Crystal; Case; Method; Result
the gas-phase protolysis Hf(OH)F3 + H2O → Hf(OH)2F2 + HF; -; ωB97X-D3(BJ); "r(Hf–F) of the reacting bond in the first reactant 1.91 Å; Mayer bond index for the Hf-F bond that reacts in the first reactant 0.96; Hf partial charge in the first reactant (Hirshfeld scheme) 1.01 e; R_H–O (reacting bond in reactant 2) 0.96 Å; Mayer bond order (MBO) of the reactive H–O bond in the second reactant 1.00"
the reactant complex of the gas-phase ligand exchange HfF4 + In(CH3)3 → Hf(CH3)F3 + In(CH3)2F; singlet; ωB97X-D3(BJ); "r_Hf–F (bond cleaved in the reaction) 2.04 Å; hafnium-fluorine bond order from Mayer analysis for the bond that the reaction breaks 0.67; r_In–C (bond cleaved in the reaction) 2.21 Å; indium-carbon bond order from Mayer analysis for the bond that the reaction breaks 0.82; Hf–C distance (bond formed in the reaction) 2.73 Å; Mayer bond order of the Hf–C bond formed in the reaction 0.26"